First-principles data

We ran DFT (r2SCAN) on MgSi10B2O24 (No. 8) and found that its electron self-trapping energy is 0.91 eV, its depth of the self-trapped electron's level is 2.36 eV and its depth of the level of an electron self-trapped on Mg is 2.36 eV. When Ag3Al2Si3BO12 (No. 4) is calculated with DFT (r2SCAN) (remark: no self-trapped carrier was found), the electron self-trapping energy is 0.00 eV. We ran DFT (r2SCAN) on BaGeF6 (No. 166) and found that its electron self-trapping energy is 1.66 eV, its depth of the self-trapped electron's level is 4.18 eV and its electron hopping barrier is 1.00 eV. When CsGaTiGeO6 (No. 5) is calculated with DFT (r2SCAN), the electron self-trapping energy is 0.83 eV, the depth of the self-trapped electron's level is 2.21 eV and the self-trapping energy of an electron on a metal or metalloid is 0.83 eV. We ran DFT (r2SCAN) on Ta2O5 (No. 225) and found that its electron self-trapping energy is 0.22 eV, its depth of the self-trapped electron's level is 0.72 eV and its self-trapping energy of an electron on a metal or metalloid is 0.22 eV. We ran DFT (r2SCAN) on LaTiClF6 (No. 62) and found that its electron self-trapping energy is 1.34 eV, its depth of the self-trapped electron's level is 2.73 eV and its self-trapping energy of an electron on a metal or metalloid is 1.34 eV. When Sn2(AsO4)(PO4)(OH)2·2H2O (No. 1) is calculated with r2SCAN+rVV10, the electron self-trapping energy is 0.44 eV and the depth of the self-trapped electron's level is 2.62 eV. We ran DFT (r2SCAN) on TlDy15O23(O2) (P1) and found that its electron self-trapping energy is 1.54 eV and its depth of the self-trapped electron's level is 3.09 eV.